Task: estimate the r2SCAN result for BiSnF5 in #15.
Answer: Bi 6s electron count per atom (filled states) 1.9, bismuth 6s band centre (filled states only, valence band top at zero) -8.28 eV, Bi 6p electron count per atom (filled states) 0.9, bismuth 6p band centre (filled states only, valence band top at zero) -5.07 eV, Sn 5s electron count per atom (filled states) 1.7 and tin 5s band centre (filled states only, valence band top at zero) -2.93 eV